First-principles data

According to PBEsol+D3(BJ), a sheet of Sb4Se3S3 in P2/m (1 layer) has an ionisation energy of 5.58 eV. According to HSE06@PBE, the wurtzite SiC(10-10) surface (10.6 Å film, hydrogen-capped) has an ionisation energy of 5.57 eV.